Simulation summary

DFT (r2SCAN) gives KTeO3 in Fm-3m an E_f of -1.3 eV atom⁻¹. DFT (r2SCAN) predicts that Ca2Mg3Al in P63/mmc has an E_f of -0.2 eV atom⁻¹. DFT (r2SCAN) predicts that La3H2S2 in R-3m has an E_f of -1.7 eV atom⁻¹. DFT (r2SCAN) predicts that KTiS2 in P63/mmc has an E_f of -1.6 eV atom⁻¹. rev-vdW-DF2 predicts that ThSe2 in P21/m has an E_f of -1.8 eV atom⁻¹. r2SCAN+rVV10 predicts that Ag3SbSe4 in Pmn21 has an E_f of -0.1 eV atom⁻¹. DFT (r2SCAN) gives Ni2FeGa in Fm-3m an E_f of -0.2 eV atom⁻¹. DFT (r2SCAN) gives IO2F in C2 an E_f of -0.6 eV atom⁻¹. r2SCAN+rVV10 predicts that NaIrS2 in R-3m has an E_f of -0.8 eV atom⁻¹. DFT (r2SCAN) predicts that SrRhIrAs2 in I-4m2 has an E_f of -0.8 eV atom⁻¹. r2SCAN+D4 gives LiAu(OH)2 in Ibam an E_f of -1.1 eV atom⁻¹. DFT (r2SCAN) predicts that TiW in Fd-3m has an E_f of 0.0 eV atom⁻¹. r2SCAN+rVV10 predicts that Na2MgHgSn2 in P4/mmm has an E_f of -0.2 eV atom⁻¹. r2SCAN+rVV10 gives BaSnI4 in P2/c an E_f of -1.3 eV atom⁻¹. rev-vdW-DF2 gives AgSeF5 in P4 an E_f of -1.5 eV atom⁻¹. rev-vdW-DF2 predicts that WI6 in P-31m has an E_f of -0.1 eV atom⁻¹.